First-principles data

titanium diselenide (TiSe2), 2D sheet / WC / workfunction 5.42 eV
GeSb2Te4, sheet / PET-MAD-S 1.6 (machine-learned potential) / average in-plane Young's modulus of the sheet 68.39 N/m
TeMoO6 [P4mm], in the WMoO6 lattice / PET-OMAD-S (machine-learned potential) (remark: without LO-TO splitting) / highest optical phonon frequency at Γ 1007 1/cm
GaAlAsSb [P3m1] / rSCAN / atomic volume 26.1 Å³/atom
InGaSSe [P-6m2], (0001) plane strained biaxially by +2% / PBE+D3(BJ) / strain perpendicular to the (0001) plane -1.337 %
GeSi2 [Imm2], (001) plane strained biaxially by -0.8% / GFN1-xTB (tight binding) (remark: without LO-TO splitting) / highest optical phonon frequency at Γ 440 1/cm
WMoO6 (tungsten molybdenum oxide) [Cmmm] / r²SCAN (remark: doubtful) / hole conductivity effective mass (directional harmonic mean) 1.872 m_0
rhombohedral perovskite LAO, (0001) plane strained biaxially by +2% / DFT-LDA / hole conductivity effective mass (directional harmonic mean) 1.038 m_0 / strain energy 11.14 meV atom⁻¹ / average in-plane normal stress (+ tensile, − compressive) 8.563 GPa